Ba4SiZn3 [Pmm2, No. 25] | DFT (r2SCAN) | resistivity times mean free path along worst axis 82.0 ×10⁻¹⁶ Ω m² | spin polarisation of current -7 %
C8H9CuF8N4Sb [P4/nmm, No. 129] | r²SCAN+rVV10 | electron density of states mass 13 m_e | effective density of conduction states at 300 K 1.2e+21 per cm³ | distance to the next conduction band of its spin 0.27 eV | hole mass 2.5 m_e | hole density of states mass 2.7 m_e | effective density of valence states at 300 K 1.1e+20 per cm³
Fe2TaGe [Fm-3m] | DFT (r2SCAN) | nearest neighbours (Fe–Ge) 2.57 Å | nearest neighbours (Fe–Ta) 2.57 Å
GaTiV2 [P42/mmc, No. 131] | DFT (r2SCAN) | energy of formation -0.28 eV/atom
Ba5Rh3 [P63/mcm, No. 193] | DFT (r2SCAN) | field gradient Vzz (Rh) -3.39 ×10²¹ V/m² | field gradient's asymmetry (Rh) 0.12
Ni2Pt4Cu5 [P2/m] | DFT (r2SCAN) | electrons per atom (filled shells, Ni 3d) 8.7 | band centre from the Fermi level (filled shells, Ni 3d) -2.16 eV | electrons per atom (filled shells, Pt 5d) 9.1 | band centre from the Fermi level (filled shells, Pt 5d) -3.35 eV | electrons per atom (filled shells, Cu 3d) 9.8 | band centre from the Fermi level (filled shells, Cu 3d) -2.54 eV
CoIr2Ni3 [Fddd, No. 70] | DFT (r2SCAN) | magnetisation 0.86 T | spin polarisation at Fermi level -27 %
HfRh6In5 [Cmmm] | DFT (r2SCAN) | bulk modulus 175 GPa
CuRh4Sc3 [R-3m, No. 166] | DFT (r2SCAN) | field gradient Vzz (Cu) 0.11 ×10²¹ V/m² | field gradient's asymmetry (Cu) 0.00 | quadrupole coupling size (Cu) 0.603 MHz | highest NQR line (Cu) 0.301 MHz
BaCu2Ga [Pmmn, No. 59] | DFT (r2SCAN) | colour CIELAB (L*) 82 | colour CIELAB (a*) -5 | colour CIELAB (b*) 15 | colour CIELAB (C*) 16
C2LaMn [Cc, No. 9] | DFT (r2SCAN) | mean Bader basin volume (La) 20.1 Å³ | mean Bader basin volume (Mn) 13.5 Å³ | mean Bader basin volume (C) 12.2 Å³
C16H6F4N4 [P21/c, No. 14] | hybrid DFT (HSE06) | theoretical band gap 3.53 eV